{"compound": "cobalt nickel silicide CoNi2Si3", "space_group": "No. 65", "method": "r²SCAN", "density [g/cm³]": 5.82, "energy above competing phases [meV/atom]": 106, "cohesive energy [eV/atom]": 5.03, "states at Fermi level [per eV per atom]": 0.35}
{"compound": "Nb5Hg2Te2", "space_group": "I4/mmm", "method": "r2SCAN+rVV10", "density [g/cm³]": 9.29, "cohesive energy [eV/atom]": 4.70, "states at Fermi level [per eV per atom]": 0.721}
{"compound": "Cs8(NO2)(N3)7", "space_group": "No. 25", "method": "r²SCAN", "density [g/cm³]": 3.37, "energy above competing phases [meV/atom]": 19, "cohesive energy [eV/atom]": 3.93}
{"compound": "trilithium tantalate", "space_group": "No. 62", "method": "r²SCAN", "density [g/cm³]": 4.77, "cohesive energy [eV/atom]": 5.67}